Simulation summary

Crystal & Symmetry & System & Theory & Remark & Substitutional energy [eV] \\
\hline
Hf3Zr5N8 & P-1 & C substituting for N (site 2 of 4), 1 in 16 & HSE06 & doubtful: it includes the strain energy of another functional's geometry & 1.17 \\